* V_N near the Al₀.₅Ga₀.₅N/GaN(0001) interface, with the Al₀.₅Ga₀.₅N pseudomorphic, 6.2 Å inside GaN from its N-polar (0001̄) interface with Al₀.₅Ga₀.₅N (interface 2), bonded to 4 Ga: hybrid DFT (HSE06) (remark: one site in one model) net spin moment of the cell at charge -1 0.00 Bohr magnetons, d(Ga–Ga), shortest across the vacancy in the -1 charge state 2.66 Å
* an O vacancy with added H near the interface of amorphous HfO2 on amorphous InGaZn4O7, 6.7 Å into the amorphous InGaZn4O7 from interface 1: hybrid DFT (HSE06) (remark: one site in one model; the passivant doesn't stay bonded at the defect; its depth differs with its charge) net spin moment of the cell at charge +3 0.00 Bohr magnetons, minimum bond length at the H atom (H–O bond), charge state +3 0.972 Å, intrinsic atomic orbital (IAO) partial charge of H in charge state +3 0.38 e
* Ni atom at an interstitial site inside a suspended 2H-WSe₂ monolayer: hybrid DFT (HSE06) (remark: the same atoms are lower as another defect; such sites, shapes and spins missed their lab check) overall spin moment when the charge is 0 0.0 Bohr magnetons, nearest-neighbor Ni–Se distance in charge state 0 2.24 Å, Bader (QTAIM) charge of the Ni atom, q = 0 -0.21 e, overall spin moment when the charge is -1 1 Bohr magnetons, nearest-neighbor Ni–Se distance in charge state -1 2.23 Å, Bader (QTAIM) charge of the Ni atom, q = -1 -0.17 e
* O vacancy with 2 La in place of 2 Hf beside it near the interface of monoclinic HfO2(001) on amorphous SiO2, distance to interface 1 = 0.7 Å, in m-HfO₂: hybrid DFT (HSE06) (remark: one site in one model) net spin moment of the cell at charge -3 1 Bohr magnetons, maximum Hirshfeld spin moment on a single atom (La), charge state -3 0.42 Bohr magnetons